DFT results

[r2SCAN] SrMgPd2In4 (space group Amm2): hyperbolic window width = 0.00 eV, mean imaginary part of the interband dielectric function from 800 to 2500 nm = 40
[r2SCAN] Sr4CuGa3 (space group Pmm2): hyperbolic window width = 0.00 eV, mean imaginary part of the interband dielectric function from 800 to 2500 nm = 25